Computed values

Q: What does PBEsol on r2SCAN+rVV10 geometries give for rutile TiO2 with 1 O replaced by S in a supercell of 16 formula units (stress-free, space group Fmm2, the ideal rutile cell's axes a ≤ b) (remark: not checked against measurements; the rutile cell can't hold a distortion that may lower it)?
A: The a-axis Born effective charge averaged over the Ti atoms is 5.89 e, the mean Ti BEC along b is 5.89 e, the average c-axis Born charge of titanium is 7.47 e, the a-axis Born effective charge averaged over the O atoms is -2.98 e, the mean O BEC along b is -2.98 e and the average c-axis Born charge of oxygen is -3.77 e.

Task: estimate the r2SCAN + T-matrix result for a substitutional Pt atom (Pt_C) in C (#227) (defect charge +1, spin magnetic moment 1 μB) (remark: not checked against measurements; leaves out scattering by the defect's spin or reorientation; rough, as its electronic state depends on the k-points; the force constants are rough).
Answer: lowest resonant phonon-scattering frequency, sharp or broad, from the scattering phase shifts 3.9 THz

Q: What does RPBE give for interstitial hydrogen at the (11-21) twin boundary in TaN (WC structure type) (areal solute density 1/0.66 nm⁻²) (remark: not checked against measurements)?
A: The effect of solute on work of separation, per solute atom, Rice-Wang (positive = cohesion-enhancing, negative = embrittling), without solute rearrangement to other surface sites is -1.57 eV.

Task: estimate the r2SCAN ΔSCF on r2SCAN+rVV10 geometries result for a surface O atom (bonded to Si, and to V of the adsorbate; 0.3 Å below the adsorbate-free surface's top heavy atom) beside the adsorbed product of the step O-H* + VO(OiPr)3 → O-V(OH)(OiPr)3* on α-cristobalite SiO2(101) with 4.9 Q³ silanols/nm² (coverage 0.61 × 10¹⁴ cm⁻²) (remark: its lab check passed, but had no case like this; the product may have lower forms).
Answer: O 1s core-level binding energy (CLBE, from the surface's pre-adsorption vacuum level, aligned to one measured peak) 536.63 eV, O 1s binding energy shift relative to the substrate peak -1.35 eV, initial-state contribution to the O 1s core-level shift relative to the substrate peak -0.19 eV and relaxation contribution to the O 1s chemical shift with respect to the substrate peak -1.16 eV